Computed values

HSE06 + transition-state theory with r2SCAN prefactors predicts that oxygen vacancy in 1:2:1 amorphous In-Ga-Zn oxide (In:Ga:Zn cation ratio) (number of atoms: 171, sample index: 1) (remark: a learned potential made the glass; not checked against measurements) has a log10 defect diffusivity (cm²/s), 100 °C, E_F at conduction band minimum, trapping at q = 0 of -22.0, a log10 defect diffusivity (cm²/s), 200 °C, E_F at conduction band minimum, trapping at q = 0 of -17.4, a log10 defect diffusivity (cm²/s), 300 °C, E_F at conduction band minimum, trapping at q = 0 of -14.4 and a log10 defect diffusivity (cm²/s), 400 °C, E_F at conduction band minimum, trapping at q = 0 of -12.4.
DD-PBE0 + transition-state theory with r2SCAN prefactors predicts that oxygen vacancy in 10:1:1 amorphous In-Ga-Zn oxide (In:Ga:Zn cation ratio) (number of atoms: 177, sample index: 3) (remark: a learned potential made the glass; not checked against measurements; corrected for the glass's own relaxation) has a log D (base 10, D in cm²/s) for the +2 charge state at 100 °C of -19.9, a log D (base 10, D in cm²/s) for the +2 charge state at 200 °C of -15.7, a log D (base 10, D in cm²/s) for the +2 charge state at 300 °C of -13.1 and a log D (base 10, D in cm²/s) for the +2 charge state at 400 °C of -11.4.
HISS + transition-state theory with r2SCAN prefactors predicts that interstitial H in amorphous Ga-Zn oxide (Ga:Zn = 2:1) (168-atom sample no. 1) (remark: a learned potential made the glass; the activation energy is too high, to judge by measurements; the highest saddle's energy is only estimated) has a log D (base 10, D in cm²/s) for the +1 charge state at 100 °C of -21.3, a log D (base 10, D in cm²/s) for the +1 charge state at 200 °C of -16.8, a log D (base 10, D in cm²/s) for the +1 charge state at 300 °C of -13.8 and a log D (base 10, D in cm²/s) for the +1 charge state at 400 °C of -11.7.
HSE06 (relaxed in HSE06) + transition-state theory with r2SCAN prefactors predicts that oxygen vacancy in amorphous Ga–Zn–O (Ga:Zn = 5:1) (number of atoms: 174, sample index: 2) (remark: a learned potential made the glass; not checked against measurements) has a log10 defect diffusivity (cm²/s), 100 °C, E_F at conduction band minimum, trapping at q = 0 of -31.3, a log10 defect diffusivity (cm²/s), 200 °C, E_F at conduction band minimum, trapping at q = 0 of -24.7, a log10 defect diffusivity (cm²/s), 300 °C, E_F at conduction band minimum, trapping at q = 0 of -20.4 and a log10 defect diffusivity (cm²/s), 400 °C, E_F at conduction band minimum, trapping at q = 0 of -17.4.
HSE06 (relaxed in HSE06) + transition-state theory with r2SCAN prefactors predicts that H interstitial in amorphous In-Ga-Zn-O (In:Ga:Zn = 1:3:2) (number of atoms: 168, sample index: 7) (remark: a learned potential made the glass; the activation energy is too high, to judge by measurements) has a log D (base 10, D in cm²/s) for the +1 charge state at 100 °C of -16.3, a log D (base 10, D in cm²/s) for the +1 charge state at 200 °C of -13.2, a log D (base 10, D in cm²/s) for the +1 charge state at 300 °C of -11.2 and a log D (base 10, D in cm²/s) for the +1 charge state at 400 °C of -9.9.
r2SCAN + transition-state theory predicts that V_O defect in amorphous InGaZnO₄ with a low density of 4.75 g/cm³ (number of atoms: 168, sample index: 5) (remark: a learned potential made the glass; not checked against measurements; corrected for the glass's own relaxation) has a log D (base 10, D in cm²/s) for the +2 charge state at 100 °C of -18.2, a log D (base 10, D in cm²/s) for the +2 charge state at 200 °C of -14.8, a log D (base 10, D in cm²/s) for the +2 charge state at 300 °C of -12.5 and a log D (base 10, D in cm²/s) for the +2 charge state at 400 °C of -10.9.
HSE06 + transition-state theory with r2SCAN prefactors predicts that interstitial H in amorphous In-Ga-Zn oxide (In:Ga:Zn = 1:3:6) (154-atom sample no. 7) (remark: a learned potential made the glass; the activation energy is too high, to judge by measurements) has a log10 defect diffusivity (cm²/s), 100 °C, E_F at conduction band minimum, trapping at q = -1 of -16.7, a log10 defect diffusivity (cm²/s), 200 °C, E_F at conduction band minimum, trapping at q = -1 of -13.4, a log10 defect diffusivity (cm²/s), 300 °C, E_F at conduction band minimum, trapping at q = -1 of -11.3 and a log10 defect diffusivity (cm²/s), 400 °C, E_F at conduction band minimum, trapping at q = -1 of -9.8.
DD-PBE0 + transition-state theory with r2SCAN prefactors predicts that oxygen vacancy in 2:1:3 amorphous In-Ga-Zn oxide (In:Ga:Zn cation ratio) (number of atoms: 162, sample index: 4) (remark: a learned potential made the glass; not checked against measurements; corrected for the glass's own relaxation) has a log D (base 10, D in cm²/s) for the +2 charge state at 100 °C of -22.6, a log D (base 10, D in cm²/s) for the +2 charge state at 200 °C of -17.9, a log D (base 10, D in cm²/s) for the +2 charge state at 300 °C of -14.9 and a log D (base 10, D in cm²/s) for the +2 charge state at 400 °C of -12.9.
HSE06 (relaxed in HSE06) + transition-state theory with r2SCAN prefactors gives an O vacancy in amorphous Ga-Zn oxide (Ga:Zn = 1:5) (150-atom sample no. 3) (remark: a learned potential made the glass; not checked against measurements) a log10 defect diffusivity (cm²/s), 100 °C, E_F at conduction band minimum, trapping at q = 0 of -33.0, a log10 defect diffusivity (cm²/s), 200 °C, E_F at conduction band minimum, trapping at q = 0 of -26.4, a log10 defect diffusivity (cm²/s), 300 °C, E_F at conduction band minimum, trapping at q = 0 of -22.2 and a log10 defect diffusivity (cm²/s), 400 °C, E_F at conduction band minimum, trapping at q = 0 of -19.2.
HISS + transition-state theory with r2SCAN prefactors predicts that oxygen vacancy in 1:4:1 amorphous In-Ga-Zn oxide (In:Ga:Zn cation ratio) (number of atoms: 174, sample index: 1) (remark: a learned potential made the glass; not checked against measurements; corrected for the glass's own relaxation; a lower path may be missing) has a log D (base 10, D in cm²/s) for the +2 charge state at 100 °C of -35.4, a log D (base 10, D in cm²/s) for the +2 charge state at 200 °C of -28.6, a log D (base 10, D in cm²/s) for the +2 charge state at 300 °C of -24.1 and a log D (base 10, D in cm²/s) for the +2 charge state at 400 °C of -21.0.
HISS + transition-state theory with r2SCAN prefactors predicts that H_i defect in amorphous In-Zn oxide, cation ratio In:Zn = 2:1 (number of atoms: 168, sample index: 2) (remark: a learned potential made the glass; the activation energy is too high, to judge by measurements) has a log D (base 10, D in cm²/s) for the +1 charge state at 100 °C of -20.1, a log D (base 10, D in cm²/s) for the +1 charge state at 200 °C of -15.9, a log D (base 10, D in cm²/s) for the +1 charge state at 300 °C of -13.2 and a log D (base 10, D in cm²/s) for the +1 charge state at 400 °C of -11.3.
r2SCAN + transition-state theory predicts that an O vacancy in amorphous In-Ga oxide (In:Ga = 1:5) (180-atom sample no. 8) (remark: a learned potential made the glass; not checked against measurements) has a log D (base 10, D in cm²/s) for the +2 charge state at 100 °C of -21.3, a log D (base 10, D in cm²/s) for the +2 charge state at 200 °C of -17.1, a log D (base 10, D in cm²/s) for the +2 charge state at 300 °C of -14.4 and a log D (base 10, D in cm²/s) for the +2 charge state at 400 °C of -12.5.